PBEsol gives a neutral Hf-on-Ti antisite in Hf3Ti3Ge2Si in P31m (27-atom cell) a DOS near E_F (about ±0.4 eV) of 0.630 states/eV per atom.
HSE06 predicts that the point defect O_{i}^{0} in Mg4AuSn in R-3m (24-atom cell) has a DOS near E_F (about ±0.4 eV) of 0.326 states/eV per atom.